Simulation summary

MgHgS2 in Cm
functional: DFT-PBEsol
remark: without LO-TO splitting
highest zone-center phonon frequency: 346 cm⁻¹

K2NiF4-type MnRb₂F₄
functional: DFT-r2SCAN
remark: not the ground state; without LO-TO splitting
highest zone-center phonon frequency: 381 cm⁻¹

CoBaS₂O₈ in C2/m
functional: DFT-HSE06
remark: without LO-TO splitting
highest zone-center phonon frequency: 1253 cm⁻¹

AlCoIrTi in F4̄3m, at 16 GPa
functional: DFT-HSE06
remark: without LO-TO splitting
highest zone-center phonon frequency: 364 cm⁻¹

MgIr2Sn2 in P-3m1
functional: MACE-MPA-0 (machine-learned potential)
remark: without LO-TO splitting
highest zone-center phonon frequency: 270 cm⁻¹

La3As2Se in Immm
functional: SevenNet-0 (machine-learned potential)
remark: without LO-TO splitting
highest zone-center phonon frequency: 154 cm⁻¹

AuCu4 in I4/m
functional: EAM (force field)
remark: without LO-TO splitting
highest zone-center phonon frequency: 221 cm⁻¹

ordered Sn₀.₂Si₀.₄Ge₀.₄ in Cm
functional: DFT-PBEsol
remark: without LO-TO splitting
highest zone-center phonon frequency: 395 cm⁻¹

GaAgCl₄ in I4̄
functional: MACE-MPA-0 (machine-learned potential)
remark: without LO-TO splitting
highest zone-center phonon frequency: 334 cm⁻¹

Au₃In₂Sb₅ in R3m
functional: PET-OMAD-S (machine-learned potential)
remark: without LO-TO splitting
highest zone-center phonon frequency: 167 cm⁻¹

In₂Al₂PAsSb₂ in Cm
functional: BEEF-vdW
remark: without LO-TO splitting
highest zone-center phonon frequency: 334 cm⁻¹

La2AsTe in P4/mmm, on the lattice of La2AsSe
functional: N12
remark: without LO-TO splitting
highest zone-center phonon frequency: 199 cm⁻¹